First-principles data

Compound; Space group; Method; Result
WTaSc₂C₄; P2/m, no. 10; DFT (r2SCAN); "orbital-resolved DOS at EF for Sc 3d (eV⁻¹ per Sc atom) 0.17; orbital-resolved DOS at EF for Ta 5d (eV⁻¹ per Ta atom) 0.29; orbital-resolved DOS at EF for W 5d (eV⁻¹ per W atom) 0.54; orbital-resolved DOS at EF for C 2p (eV⁻¹ per C atom) 0.16"
SiCCl₃F₃; C2/m, no. 12; r²SCAN+rVV10; "energy above the convex hull 336 meV/atom; cohesive energy Ec 3.98 eV/atom; density ρ 2.10 g/cm³"